Simulation summary

crystal	space group	functional	result	experiment
CrVWO6	P-421m	r²SCAN+U	density 6.71 g/cm³; energy above competing phases 1 meV/atom	-
Fe4W2O9	C2	r²SCAN+U	density 7.21 g/cm³	-
Sc₂Ti₃IrO₁₂	P2/c	r²SCAN+U	density 5.25 g/cm³; energy above competing phases 23 meV/atom	-
Sr2NiGa5Si	Cmcm	r2SCAN meta-GGA	density 5.63 g/cm³; energy above competing phases 49 meV/atom; cohesive energy 3.50 eV/atom; states at Fermi level 0.34 per eV per atom	-
YAlB4	P4/mmm	r2SCAN meta-GGA	density 4.08 g/cm³; energy above competing phases 179 meV/atom; cohesive energy 5.78 eV/atom; states at Fermi level 0.14 per eV per atom	-
VCr2Cu	Cmme	r2SCAN meta-GGA	density 7.16 g/cm³; energy above competing phases 40 meV/atom; cohesive energy 3.85 eV/atom; states at Fermi level 0.38 per eV per atom	-
hafnium oxide	Pbcn	r²SCAN+rVV10	density 9.59 g/cm³; cohesive energy 7.96 eV/atom	HfO2 (phase not stated): cohesive energy = 7.815 eV per atom (heats of formation); HfO2 (tetragonal, P42/nmc): density = 10 g/cm³
Cu₅O₄	Pmmm	r²SCAN+U	density 6.29 g/cm³; energy above competing phases 49 meV/atom	-
Ti₅NbC₅	C2/m	r2SCAN meta-GGA	density 5.25 g/cm³; energy above competing phases 32 meV/atom; cohesive energy 7.08 eV/atom; states at Fermi level 0.34 per eV per atom	-
Mn₂Al₂C₃	R-3m	DFT (PBEsol)	density 4.55 g/cm³; energy above competing phases 287 meV/atom; states at Fermi level 0.48 per eV per atom	-
LiMnSe₂	P-31m	r2SCAN meta-GGA	density 5.00 g/cm³; energy above competing phases 47 meV/atom; cohesive energy 3.45 eV/atom; states at Fermi level 0.27 per eV per atom	-
Ca₂C	P4₂/mnm	r²SCAN+rVV10	density 2.15 g/cm³; energy above competing phases 385 meV/atom; cohesive energy 3.83 eV/atom; states at Fermi level 0.17 per eV per atom	-
Ba₂GeTe₂Se₂	P2₁/m	r²SCAN+rVV10	density 5.32 g/cm³; energy above competing phases -10 meV/atom; cohesive energy 4.14 eV/atom	-
Ag6SnF12	R-3	r2SCAN meta-GGA	density 5.74 g/cm³; energy above competing phases 5 meV/atom; cohesive energy 3.25 eV/atom; states at Fermi level 0.44 per eV per atom	-
YPSe₃	P2₁/c	r²SCAN+rVV10	density 4.74 g/cm³; energy above competing phases 43 meV/atom; cohesive energy 4.31 eV/atom	-
La₂WO₅(O₂)	Pbca	r²SCAN+rVV10	density 7.29 g/cm³; energy above competing phases 27 meV/atom; cohesive energy 6.65 eV/atom	-
ordered Sn₀.₂₅Si₀.₇₅	Cmmm	r2SCAN meta-GGA	density 3.71 g/cm³; energy above competing phases 68 meV/atom; cohesive energy 4.25 eV/atom; states at Fermi level 0.10 per eV per atom	-
Ba2HgSn	Fm-3m	r²SCAN+rVV10	density 6.73 g/cm³; energy above competing phases -28 meV/atom; cohesive energy 2.94 eV/atom	-
Ag₂PtO₃	C2/m	r2SCAN meta-GGA	density 9.14 g/cm³; cohesive energy 3.68 eV/atom	-
ScNi₄Si₃	Cm	r2SCAN meta-GGA	density 6.01 g/cm³; energy above competing phases 43 meV/atom; cohesive energy 5.25 eV/atom; states at Fermi level 0.44 per eV per atom	-
RhTiS₃	R-3	r²SCAN+rVV10	density 4.78 g/cm³; energy above competing phases 73 meV/atom; cohesive energy 5.09 eV/atom; states at Fermi level 0.34 per eV per atom	-
Sr₃LaScN₄	P-1	r²SCAN+rVV10	density 4.83 g/cm³; energy above competing phases 24 meV/atom; cohesive energy 4.95 eV/atom	-
Ta₃Si₂	P4/mbm	r2SCAN meta-GGA	density 12.74 g/cm³; cohesive energy 7.25 eV/atom; states at Fermi level 0.571 per eV per atom	-
Zr₂RuO₆	P2₁/c	r2SCAN meta-GGA	density 6.14 g/cm³; energy above competing phases 45 meV/atom; cohesive energy 6.71 eV/atom; states at Fermi level 0.17 per eV per atom	-
NiAs2S4	C2/m	r²SCAN+rVV10	density 3.75 g/cm³; cohesive energy 3.58 eV/atom	-
ZnGeF₄	P2₁	r2SCAN meta-GGA	density 3.88 g/cm³; energy above competing phases 43 meV/atom; cohesive energy 3.85 eV/atom	-
GeIr₂O₇	Pnma	r²SCAN+rVV10	density 8.58 g/cm³; energy above competing phases 148 meV/atom; cohesive energy 4.94 eV/atom; states at Fermi level 0.47 per eV per atom	-
Ca5CAs2	P21/c	r²SCAN+rVV10	density 2.98 g/cm³; energy above competing phases 40 meV/atom; cohesive energy 4.02 eV/atom	-
Bi₃Th₄PaO₁₅	R3m	r2SCAN meta-GGA	density 9.69 g/cm³; energy above competing phases 63 meV/atom; cohesive energy 6.61 eV/atom	-
vanadium(II) phosphate	P4₃32	r²SCAN+U	density 4.21 g/cm³; energy above competing phases 32 meV/atom	-
AgNbO₄	Immm	r2SCAN meta-GGA	density 5.51 g/cm³; energy above competing phases 276 meV/atom; cohesive energy 4.92 eV/atom; states at Fermi level 0.19 per eV per atom	-
AuAs₂P	I-42d	r²SCAN+rVV10	density 7.04 g/cm³; energy above competing phases 212 meV/atom; cohesive energy 3.22 eV/atom; states at Fermi level 0.05 per eV per atom	-